At the r2SCAN+rVV10 shifted to the HSE06 gap level, antimony(III) oxychloride (SbOCl) [C2/m, No. 12] shows a n$_{∞}$ of 1.98, an electronic dielectric constant of 3.92, a refractive index at a wavelength of 589 nm of 2.05, a long-wavelength birefringence of 0.221, a birefringence Δn at 589 nm of 0.266 and an Abbe number (ν$_{d}$) of 20.